compound & symmetry & case & method & energy relative to the unstrained cell [meV/atom] & mean in-plane stress, positive in tension [GPa] \\
\hline
InGa2Al3N6 & P3m1 & -2.4% biaxial strain in the (11-20) plane & MACE-MPA-0 (machine-learned potential) & 13.84 & -7.782 \\